Calculated properties

r²SCAN+SOC run on Cd4OS3 (space group #31) (remark: The undoped crystal's own electrons and holes change the coefficient by 10 μV/K or more up to 10¹⁸ per cm³ at 900 K, and the second set's often at heavier doping and lower temperature too. Those values hang on the gap, and on giving electrons and holes the same relaxation time. r2SCAN usually makes a gap too narrow. HSE06 gives these bands a gap of 1.77 eV) finished: thermoelectric power of the undoped crystal at 600 K = -779 uV/K, thermoelectric power of the undoped crystal at 900 K = -519 uV/K
r²SCAN+rVV10 and r²SCAN run on wurtzite InP (space group P63mc) finished: largest longitudinal component of the piezoelectric stress tensor in any direction = 0.08 C m⁻², highest longitudinal piezoelectric charge constant d = 1.1 pC/N, maximum shear piezoelectric response d_shear = 2.5 pC/N, abs(dh) = 0.6 pC/N, longitudinal piezoelectric g constant maximised over direction = 10.6 mV m/N, maximum piezoelectric coupling k² for the thickness mode = 0.1 %
r²SCAN+SOC run on InYSe2 (space group #166), negative charge carriers (e⁻) (remark: The undoped crystal's own electrons and holes change the coefficient by 10 μV/K or more up to 10¹⁸ per cm³ at 900 K, and the second set's often at heavier doping and lower temperature too. Those values hang on the gap, and on giving electrons and holes the same relaxation time. r2SCAN usually makes a gap too narrow. HSE06 gives these bands a gap of 1.15 eV) finished: peak τ-scaled power factor σS²/τ at 300 K = 27 ×10¹⁰ W/(m K² s), peak τ-scaled power factor σS²/τ at 600 K = 66 ×10¹⁰ W/(m K² s), peak τ-scaled power factor σS²/τ at 900 K = 110 ×10¹⁰ W/(m K² s)
HSE06+SOC run on Li5Pt2H9 (space group I4/mcm), electrons finished: Seebeck coefficient α for a doping density of 1e+18/cm³ at 900 K = -408 uV/K, Seebeck coefficient α for a doping density of 1e+19/cm³ at 900 K = -329 uV/K, Seebeck coefficient α for a doping density of 1e+20/cm³ at 900 K = -150 uV/K
r²SCAN+SOC run on LiAB (space group #61), p-type carriers finished: Seebeck coefficient α for a doping density of 1e+18/cm³ at 600 K = 782 uV/K, Seebeck coefficient α for a doping density of 1e+19/cm³ at 600 K = 583 uV/K, Seebeck coefficient α for a doping density of 1e+20/cm³ at 600 K = 385 uV/K, Seebeck coefficient α for a doping density of 1e+21/cm³ at 600 K = 188 uV/K
HSE06+SOC run on BeMgSe2 (space group #122), p-type carriers finished: peak τ-scaled power factor σS²/τ at 300 K = 8.6 ×10¹⁰ W/(m K² s), peak τ-scaled power factor σS²/τ at 600 K = 27 ×10¹⁰ W/(m K² s), peak τ-scaled power factor σS²/τ at 900 K = 47 ×10¹⁰ W/(m K² s)
DFT-HSE06 run on thallium metaborate (space group #76), O 1s core-level photoemission finished: BE relative to the VBM = 528.20 eV
DFT-r2SCAN run on potassium tetraperoxotantalate (space group #121) finished: static dielectric constant = 10
r²SCAN+SOC run on CdSiN2 (space group Pna21), holes finished: Seebeck coefficient α for a doping density of 1e+18/cm³ at 600 K = 704 uV/K, Seebeck coefficient α for a doping density of 1e+19/cm³ at 600 K = 506 uV/K, Seebeck coefficient α for a doping density of 1e+20/cm³ at 600 K = 311 uV/K, Seebeck coefficient α for a doping density of 1e+21/cm³ at 600 K = 136 uV/K
HSE06+SOC run on calcium metasilicate-walstromite, negative charge carriers (e⁻) finished: peak τ-scaled power factor σS²/τ at 300 K = 2.9 ×10¹⁰ W/(m K² s), peak τ-scaled power factor σS²/τ at 600 K = 7.9 ×10¹⁰ W/(m K² s), peak τ-scaled power factor σS²/τ at 900 K = 14 ×10¹⁰ W/(m K² s)
DFT-r2SCAN run on CdCuF4 (space group #140), for T = 300 K finished: κL along a = 3.5 W m-1 K-1, b-axis lattice thermal conductivity = 3.5 W m-1 K-1, lattice thermal conductivity along the c axis = 3.8 W m-1 K-1
r²SCAN+rVV10 run on GaBa2GeN (space group #11) finished: average phonon frequency = 164 cm^-1, equivalent Debye temperature for the first phonon frequency moment = 315 K, maximum phonon gap = 250 cm^-1, zero-point energy (ZPE) = 30.5 meV atom⁻¹, specific isochoric heat capacity cv at T = 298 K = 0.269 J/(g K)